## Ga4 Hg1 Sb4 Te1 in Pmn2$_{1}$, no. 31
HSE06+D3 results
ΔE$_{f}$: -0.18 eV/atom

## YTi4N6 in Cmcm, (130) surface
the study of adsorption in HSE06 (starting from r2SCAN's structures) results
remark: at this coverage
HSE06 ΔE$_{ads}$(H): -0.618 eV

## K1 Nb2 O6 Ta2 in P4/mmm, no. 123, (001) face
RPBE results
remark: on the TaO2 side of (001), nearest to Ta
RPBE energy of CH$_{4}$ fragments coadsorbed on neighboring sites: 1.39 eV

## K1 Pt2 Se3 in P$\bar{3}$m1, no. 164
r2SCAN+rVV10 results
calculated bandgap: 1.25 eV

## Ca2Ge7O16 in P-4b2, neutral O vacancy, O-rich
r2SCAN results
energy of formation: 3.87 eV

## O6 Ti1 Zr2 in P4$_{2}$/mnm, no. 136, $\mathrm{La_{Zr}}$ center
the study of a defect (r2SCAN, against HSE06's band edges) results
ΔH$_{f}$ of the defect at E$_{F}$ = E$_{VBM}$ + E$_{g}$/2 in its most favorable growth limit: 1.53 eV

## Mn2 Mo1 P12 in C2/c, no. 15
DD-r2SCANH with spin-orbit coupling results
minimum direct energy gap less the fundamental gap with the dielectric-dependent hybrid DD-r²SCANH: 0.29 eV

## Ta3ZnN in Cmcm
r2SCAN results
G-modulus: 106 GPa
Young's modulus E: 278 GPa